First-principles data

Q: What does DFT-r2SCAN give for NiAs-type baria [P6$_{3}$/mmc] (-0.8% (11$\bar{2}$0) biaxial strain)?
A: The median energy of optical excitations is 8.091 eV, the strain energy per atom is 1.280 meV atom⁻¹ and the ⟨σ$_{∥}$⟩ (tension positive) is -1.069 GPa.

Task: estimate the DFT-r2SCAN result for stillwellite-type lead borophosphate.
Answer: median energy of optical excitations 10.34 eV

Q: What does revTPSS give for ordered Sr$_{0.5}$Ca$_{0.5}$Te$_{2}$ [P4/nbm]?
A: The median energy of optical excitations is 3.304 eV.

Task: estimate the HSE06+BSE result for InN$_{3}$W [Pmc2$_{1}$] (+2% (001) biaxial strain).
Answer: median energy of optical excitations 4.413 eV

Q: What does DFT-r2SCAN give for O$_{8}$PbSn$_{3}$ [Pm] (+2% (001) biaxial strain, out-of-plane dimension fixed)?
A: The median energy of optical excitations is 6.734 eV, the strain energy per atom is 8.923 meV atom⁻¹ and the ⟨σ$_{∥}$⟩ (tension positive) is 6.098 GPa.

Task: estimate the mTASK result for beta-dimagnesium diphosphate.
Answer: median energy of optical excitations 17.08 eV

Q: What does DFT-PBEsol give for barium lithium orthosilicate [I$\bar{4}$2m] (+2% (100) biaxial strain)?
A: The median energy of optical excitations is 10.24 eV, the strain energy per atom is 3.479 meV atom⁻¹ and the ⟨σ$_{∥}$⟩ (tension positive) is 2.439 GPa.

Task: estimate the r²SCAN+D4 result for wurtzite gallium monoarsenide [P6$_{3}$mc] (shear strain of +3.6% between the [0001] and [1$\bar{1}$00] directions).
Answer: median energy of optical excitations 4.209 eV, strain energy per atom 3.437 meV atom⁻¹ and shear stress τ 1.368 GPa

Task: estimate the DFT-PBEsol result for HfGeO4 [Cmmm].
Answer: median energy of optical excitations 8.891 eV, hole effective mass (harmonic mean over directions) 1.648 m_e, G$_{Hill}$ 115.8 GPa, VRH-averaged elastic modulus E 297.1 GPa and ν$_{VRH}$ 0.283

Q: What does DFT-PBEsol give for AsInSeZn [R3m] (+3% (0001) biaxial strain)?
A: The median energy of optical excitations is 3.074 eV, the strain energy per atom is 15.30 meV atom⁻¹ and the ⟨σ$_{∥}$⟩ (tension positive) is 3.135 GPa.

Q: What does DFT-PBEsol give for Ba$_{4}$GaO$_{8}$Ta [Cmmm]?
A: The median energy of optical excitations is 8.222 eV.

Task: estimate the DFT-r2SCAN result for Sr4Zr4O11 [Amm2].
Answer: median energy of optical excitations 6.278 eV

Task: estimate the DFT-HSE06 result for AlCu$_{2}$InSe$_{4}$ [C2].
Answer: median energy of optical excitations 5.769 eV

Q: What does DFT-r2SCAN give for AsO$_{6}$SbSr [P312] (shear strain of +4.5% between the [1$\bar{1}$00] and [0001] directions)?
A: The median energy of optical excitations is 10.65 eV, the strain energy per atom is 3.935 meV atom⁻¹ and the shear stress τ is 2.061 GPa.

Q: What does TM give for GaLiPtTi [F$\bar{4}$3m]?
A: The median energy of optical excitations is 2.544 eV.

Task: estimate the rev-vdW-DF2 result for HfPtS$_{3}$Te [P3m1] (+4.5% strain along the [0001] axis, no transverse cell relaxation).
Answer: median energy of optical excitations 2.642 eV, strain energy per atom 3.444 meV atom⁻¹ and stress along the uniaxial loading direction (positive for tension) 1.070 GPa

Task: estimate the r²SCAN+rVV10 result for MgSSeSn [P6$_{3}$mc].
Answer: median energy of optical excitations 4.641 eV

Q: What does r²SCAN+D3(BJ) give for C$_{5}$H$_{3}$BrN$_{2}$O$_{2}$ [P1] (external pressure of 4 GPa)?
A: The median energy of optical excitations is 6.234 eV.

Q: What does DFT-r2SCAN give for Kr [Fm-3m]?
A: The median energy of optical excitations is 13.58 eV.

Q: What does DFT-r2SCAN give for C$_{3}$LuN$_{6}$Y [Cm] (using the YScC$_{3}$N$_{6}$ cell parameters)?
A: The median energy of optical excitations is 7.404 eV.

Task: estimate the DFT-r2SCAN result for BaSrSb2O6 [Cm].
Answer: median energy of optical excitations 6.165 eV

Q: What does DFT-r2SCAN give for K2MgCl2I2 [I4/mmm] (at 2 GPa)?
A: The median energy of optical excitations is 8.779 eV.

Task: estimate the DFT-PBEsol result for Hg$_{2}$S$_{3}$Zn [Cc].
Answer: median energy of optical excitations 3.571 eV

Q: What does r²SCAN+D3(BJ) give for HfS$_{3}$Se$_{3}$Zr$_{2}$ [R3]?
A: The median energy of optical excitations is 3.828 eV.

Q: What does DFT-r2SCAN give for AlGa$_{2}$N$_{4}$Sc [Pmm2]?
A: The median energy of optical excitations is 7.087 eV.

Task: estimate the DFT-r2SCAN result for HgPb$_{3}$SSe$_{3}$ [Pm] (using the Cd$_{3}$HgSSe$_{3}$ cell parameters).
Answer: median energy of optical excitations 3.345 eV

Task: estimate the SCAN0 result for Al$_{2}$As$_{3}$In [Cc].
Answer: median energy of optical excitations 5.772 eV

Q: What does DFT-PBEsol give for CaCdO$_{6}$TeZn [R3]?
A: The median energy of optical excitations is 8.277 eV.

Q: What does rev-vdW-DF2 give for diindium trisulfide [R$\bar{3}$m]?
A: The median energy of optical excitations is 4.352 eV.

Task: estimate the DFT (LDA) result for I$_{2}$La$_{2}$Pb [R$\bar{3}$m] (+1% (001) biaxial strain).
Answer: median energy of optical excitations 1.290 eV

Task: estimate the DFT-HSE06 result for BeCu$_{2}$GeS$_{4}$ [C2].
Answer: median energy of optical excitations 7.058 eV

Q: What does DFT-PBEsol give for AlAu$_{4}$Ga$_{3}$Zr$_{4}$ [P$\bar{4}$3m] (+3% [001] uniaxial strain)?
A: The median energy of optical excitations is 2.353 eV, the strain energy per atom is 5.763 meV atom⁻¹ and the stress along the uniaxial loading direction (positive for tension) is 3.052 GPa.